{"formula": "gaseous GeMe3(NHtBu)", "case": "name: (tert-butylamino)trimethylgermane", "xc": "binary-encounter-Bethe (BEB) theory on G0W0 levels//ωB97X-D3(BJ)", "remark": "not checked against measurements", "total electron-impact ionization cross section at 70 eV [Å²]": 28.0, "total electron-impact ionization cross section at 100 eV [Å²]": 26.9, "total electron-impact ionization cross section at 200 eV [Å²]": 21.0, "total electron-impact ionization cross section at 500 eV [Å²]": 12.1, "total electron-impact ionization cross section at 1000 eV [Å²]": 7.28}
{"formula": "hexagonal La2O3", "case": "germanium-for-lanthanum substitution (Ge_La), total magnetic moment 1 μB for q = 0 and 0 μB for q = -1, metastable configuration at q = 0", "xc": "DD-r2SCAN + one-dimensional multiphonon theory with HSE06 coupling", "remark": "one charge is never the lowest (negative U); the host also self-traps holes; other routes probably dominate; such values missed their lab check badly, and real capture can be far faster", "direct NMP hole capture cross section, 300 K, charge state -1 [cm²]": 1.4e-20}
{"formula": "wurtzite BeO", "sg": "P63mc", "case": "B on Be's site next to F on O's site, charge -2", "xc": "r²SCAN", "Bader charge of one Be atom 3.5 Å from the defect center [e]": 1.72, "Bader charge of one Be atom 4.0 Å from the defect center [e]": 1.72, "Bader charge of one O atom 4.7 Å from the defect center [e]": -1.69}
{"formula": "an antiparallel bilayer of CdI2-type ZnCl2 on HfS2 in AbC AcB stacking", "case": "sites lettered from the bottom, anions in capitals, strained to a common lattice", "xc": "LDA", "remark": "not checked against measurements", "vdW gap d_vdW (atomic plane to atomic plane) [angstrom]": 2.907, "out-of-plane potential difference (top minus bottom, in vacuum) [mV]": 130.2, "interlayer shear mode frequency in the rigid-layer approximation [1/cm]": 17.8, "rigid-layer breathing mode frequency [1/cm]": 35.9}
{"formula": "α-cristobalite SiO2(101) with 2.4 OSiMe3 and 2.4 OH per nm²", "case": "Cl atom (bonded to Si; accepting an H bond from O; one of 2 alike) of intact adsorbed SiCl2, coverage 0.61 per nm²", "xc": "HSE06 ΔSCF on r2SCAN+rVV10 geometries", "remark": "its lab check passed, but had no case like this; one of several forms of this termination; at best metastable, as a reacted form is lower", "Cl 2p3/2 BE (vs. E_vac of the adsorbate-free surface, one-point calibration to experiment) [eV]": 203.81}
{"formula": "β-Si3N4", "case": "silicon–magnesium complex (Si_N–Mg_Si), charge-state-specific ground-state geometry", "xc": "HSE06", "remark": "not checked against measurements", "relaxation volume of the defect with charge +3, electron chemical potential at the VBM [Å³]": 1.1, "defect relaxation volume in charge state +3 at EF = E_CBM [Å³]": 7.7, "dE_f/dε_∥ ((001) biaxial strain, tension positive, charge state +3, EF = E_VBM) [meV/%]": -221, "dE_f/dε for uniaxial stress ∥ [100] (ε > 0 in tension, q = +3, EF = E_VBM, min. over orientations) [meV/%]": -132, "maximum strain derivative of the defect formation energy over orientations, uniaxial tension along [100], charge state +3, Fermi level at the VBM [meV/%]": 40}
{"formula": "a single Ir adatom on Au(100)", "xc": "r2SCAN+rVV10", "remark": "this method missed its lab check on metal adatoms; functionals disagree on its spin; one such structure, met by chance", "adsorption energy referenced to the free atom, for the incorporated or reconstructed state [eV]": -5.326}
{"formula": "AlN(10-10) surface with every topmost Al capped by one NH2 and every topmost N by one H", "case": "C atom (in C3H10AlN2O; bonded to H, O and 2 C) of the adsorbed product of the step N-AlMe(OiPr)* + N2H4 → N-Al(OiPr)(NHNH2)* + CH4 (earlier: AlMe2(OiPr) monomer binds at N-H and loses Me as CH4), θ = 1.08 nm⁻²", "xc": "HSE06 ΔSCF on r2SCAN+rVV10 geometries", "remark": "not checked against measurements; the product may have lower forms", "C 1s BE shift from gas-phase DMAI (reference atom: C bonded to H, O and 2 C) [eV]": -0.99}
{"formula": "H2O2* → OOH* + H* on Ir(111) precovered with 1.9 hfac nm⁻²", "case": "1.61 nm² cell, hfac: hexafluoroacetylacetonate", "xc": "harmonic transition-state theory on RPBE//rev-vdW-DF2", "remark": "the barrier may be far too high, as the path may not begin at the reactant's lowest pose; any barrier to entering the layer is left out; only an estimate, as no saddle converged; may be too fast, as any rise to the separated fragments isn't counted; a reactant or product has no intact minimum; further bonds break past the saddle", "log10(reaction probability per collision from the gas) at 300 °C, site blocking by the layer ignored": -10.3}
{"formula": "zero-bias junction of FE Hf0.5Zr0.5O2(001) (Pca2_1) with Ti-terminated TiN(111) on both sides", "case": "8 cation planes thick, ordered alloy, rock-salt TiN strained to fit the film, abrupt single-domain model, polarization counted from cubic fluorite, with Ta in place of all the outermost cations and 1/2 O added for each outermost cation at its top interface, polarized toward the top interface, planes counted from the interface that the polarization points away from", "xc": "r2SCAN+rVV10", "remark": "not checked against measurements", "out-of-plane component of the cation–anion relative polar displacement for cation layer 8 [angstrom]": 0.36}
{"formula": "initially bare tetragonal SrTiO3(001), SrO-ended, after adsorbing 2.5 HBr per nm²", "case": "removal of one surface atom as SrBr2(g), 1.21 nm² cell", "xc": "r2SCAN+rVV10", "remark": "not checked against measurements; an upper bound", "energy of removal at the most favourable site found, using surface ligands where any are needed [eV]": 4.49}
{"formula": "a-InGaZnO4", "case": "reaction Zn-O + H2S → Zn-SH + H-O of one molecule with one Zn-O bond, one representative bond, r = 2.01 Å, attacked atom Zn (neighbors O ×4), leaving atom O (neighbors Zn ×2, In ×2, angles to the bond 107°/118°/127°)", "xc": "PBE0-D3(BJ) on r2SCAN+rVV10 geometries", "remark": "the same calculation in r2SCAN+rVV10 missed its lab check on reaction energies; a learned potential made the glass; other bonds change too; the search is unsure in glasses with a metal; the molecule falls apart with no barrier", "ΔE_rxn (vs. free molecule + empty glass, negative = favourable) [eV]": 1.77}